First-principles data

MnAu3 [Pmmn]
functional: r2SCAN meta-GGA
abs(m_spin) on Mn (SOC): 4.31 μ_B
total spin magnetic moment with spin-orbit coupling: 4.47 μB per formula unit

SrRh2Cu4 [I4/mmm]
functional: r2SCAN meta-GGA
electron occupation of the 4d subshell per rhodium atom: 8.5
mean energy of the filled rhodium 4d states measured from the Fermi level: -2.45 eV
electron occupation of the 3d subshell per copper atom: 9.8
mean energy of the filled copper 3d states measured from the Fermi level: -2.77 eV